Crystal & Symmetry & Method & Modulus of the oxygen nuclear quadrupole coupling e²Qq/h [MHz] & Highest pure quadrupole resonance frequency of oxygen [MHz] & Principal component of the electric field gradient at the iodine site [×10²¹ V/m²] & η of the EFG at I & Modulus of the iodine nuclear quadrupole coupling e²Qq/h [MHz] & Highest pure quadrupole resonance frequency of iodine [MHz] \\
\hline
tetragonal Bi2YbO4I & P4/mmm, no. 123 & r2SCAN & 3.63 & 0.997 & 15.6 & 0.00 & 260 & 78.0 \\